Calculated properties

formula, space group, case, theory, remark, result
tetragonal PbSn2Mg2Te5, #107, -, PET-OMat-S (machine-learned potential), -, ΔHf -0.50 eV per atom
monoclinic C6H6INO, #4, -, rVV10, -, ΔHf -0.20 eV per atom
tetragonal Hf3NbO8, #115, -, PBEsol, -, V/N 10.7 Å^3/atom
Li8SnGeO8, Amm2, -, HSE06, -, electron effective mass m* 0.59 mₑ
orthorhombic YWO4, #65, "(010) plane strained biaxially by +3%, remaining dimensions unchanged", LDA, -, density of states within about 0.2 eV of the Fermi energy 0.420 states/eV per atom; strain energy Es 39.59 meV per atom; half-trace of the in-plane stress tensor (compression negative) 15.72 GPa
trigonal Sb2CuTe4, #156, -, PET-OMat-S (machine-learned potential), doubtful: it includes the strain energy of another functional's geometry, ΔHf 0.05 eV per atom
rhombohedral ordered Sn0.125Si0.875, #166, in the unit cell of GeSi7, vdW-DF2, -, density of states within about 0.4 eV of the Fermi energy 0.155 states/eV per atom
monoclinic Pb2MgZnSe4, #6, -, HSE06, -, electron effective mass m* 0.53 mₑ